Computed values

Crystal, Case, Method, Remark, Total IR intensity of their stretching modes after the reaction step (electric field normal to the surface) [km/mol]
AlN(10-10) surface with each top-layer Al capped by one OH and each top-layer N by one H, "those unreacted N-H bonds that were held in place (5 per cell) around the step O-H* + HfCl4 → O-HfCl3* + HCl, cell area 0.9 nm²", finite-field PBEsol, not checked against measurements; the product may have lower forms; each bond is taken as a local mode, 131